{"compound": "film of chalcopyrite CuAlTe₂(110) on cubic Ar(110)", "method": "r2SCAN+rVV10 with HSE06 band edges", "VBO (CuAlTe₂ relative to Ar) [eV]": 5.70, "CBO (CuAlTe₂ relative to Ar) [eV]": -2.60}
{"compound": "Ir(001)–CeO₂(111) interface", "method": "r2SCAN+rVV10", "interfacial separation [Å]": 1.64}
{"compound": "interface of Si₀.₆₈₇₅Ge₀.₂₁₈₇₅Sn₀.₀₉₃₇₅ with Ge (substrate: Ge(001))", "method": "HSE06+SOC", "CBO (Ge relative to Si₀.₆₈₇₅Ge₀.₂₁₈₇₅Sn₀.₀₉₃₇₅) [eV]": 0.367, "VBO (Si₀.₆₈₇₅Ge₀.₂₁₈₇₅Sn₀.₀₉₃₇₅ relative to Ge) [eV]": -0.350, "computed band gap of Si₀.₆₈₇₅Ge₀.₂₁₈₇₅Sn₀.₀₉₃₇₅ [eV]": 0.699, "computed band gap of Ge [eV]": 0.716}
{"compound": "crystalline WZrN₂/a-HfO₂ interface, with 2 O/nm² at the interface", "method": "DFT (r2SCAN)", "remark": "a learned potential made the glass", "vacuum work function of the separated metal slab [eV]": 5.094, "unrelaxed work of adhesion [J/m²]": 2.405}
{"compound": "I4/mcm W5Si3(101) on R-3c GaF3(01-12)", "method": "r2SCAN+rVV10 with HSE06 band edges", "remark": "this method failed a lab check: a barrier's change between two metals on one substrate", "φBn [eV]": 1.76, "φBp [eV]": 6.00}
{"compound": "Au₅Sn/AlGaN₂(0001) metal-semiconductor junction", "method": "DFT (r2SCAN)", "interfacial energy [J/m²]": 0.79}
{"compound": "1L WSe₂/VN(100)", "method": "r2SCAN+rVV10", "rigid work of separation [J/m²]": 0.573, "interfacial spacing [Å]": 3.001, "work function Φ of the contact [eV]": 3.790, "vacuum-level shift ΔE_vac upon sheet adsorption [eV]": 0.151}
{"compound": "I-42d AgInS2(110) on F-43m GaAs(110)", "method": "r2SCAN+rVV10", "work of separation [J/m²]": 1.37, "closest approach of atoms across the junction [Å]": 2.31, "interface dipole [eV]": 0.30}